Relaxed structures from a DFT study of the gas-phase ligand exchange SnHCl3 + AlH3 → SnH2Cl2 + AlH2Cl

They can include metastable forms and fragments. Learned potentials proposed many of the starting structures.

The products' complex (1 Al, 3 Cl, 4 H and 1 Sn atoms, singlet), relaxed in ωB97X-D3(BJ):
9
pbc="F F F"
Sn 0.356 -1.515 0.17
Cl 1.525 -3.003 -1.178
Cl -0.12 0.073 -1.578
Cl -1.218 0.611 1.514
H -1.055 -2.329 0.563
Al -0.461 1.893 -0.085
H 1.022 2.343 0.214
H 1.516 -0.838 1.174
H -1.564 2.765 -0.794
